Q: What does CHGNet 0.3.0 (machine-learned potential) give for Ge3Si5 (space group Amm2, orthorhombic) (+1.5% isotropic strain within the (001) plane)?
A: The energy relative to the unstrained structure is 1.428 meV per atom and the average in-plane stress (σxx + σyy)/2 (tensile > 0) is 0.677 GPa.

Task: estimate the PBE+rVV10L result for K2Ge2Se5 (space group P21/m) (+2.25% shear strain between [001] and [010]) (remark: doubtful: the k-points may have missed a band edge, or a crossing of bands).
Answer: calculated band gap 1.75 eV

Task: estimate the DFT (r2SCAN) result for a sheet of SnBi2Te4.
Answer: EA 4.15 eV

Q: What does DFT-PBEsol give for NbO8TaY2 (space group C2, monoclinic) (-2% isotropic strain within the (001) plane)?
A: The unit cell dimension a is 6.820 Å, the b-axis lattice constant is 10.68 Å, the lattice constant c is 5.050 Å, the crystal density is 6.792 g/cm3, the mean nearest-neighbor separation is 1.959 Å and the shortest Y–neighbor distance in the first coordination shell is 2.258 Å.

Q: What does DFT-PBEsol give for AlCu2InO4 (space group P-3m1, trigonal) (remark: without LO-TO splitting)?
A: The highest Γ-point phonon frequency is 750 cm⁻¹.

Q: What does r2SCAN+D3(BJ) give for Mo3NbS8 (space group Pmm2, orthorhombic) (uniaxial [001] strain of +1.5%)?
A: The unit cell dimension a is 3.203 Å, the b-axis lattice constant is 12.14 Å, the lattice constant c is 5.654 Å, the crystal density is 4.812 g/cm3, the mean nearest-neighbor separation is 2.412 Å and the shortest Nb–neighbor distance in the first coordination shell is 2.433 Å.

Task: estimate the GLLB-SC result for Ca2TiSnO6 (space group P4/mmm) (at 12 GPa) (remark: doubtful).
Answer: hole conductivity effective mass (directional harmonic mean) 1.110 m_0

Q: What does DFT-PBE give for Mn3P6Pd20 (space group Fm-3m, cubic)?
A: The largest local spin magnetic moment μ_spin is 4.270 μB.